H2O adsorbed on a full inhibitor layer of bis(dimethylamino)dimethylsilane (bound by SiMe2(NMe2)2 → SiC4H12N* + C2H6N*; 1.3 per nm²) on bare W(110) (1.48 nm² cell) was studied in r2SCAN+rVV10, where its minimum O(molecule)–W(surface) distance equals 2.30 angstrom and its Q_Bader(adsorbate) equals -0.03 e.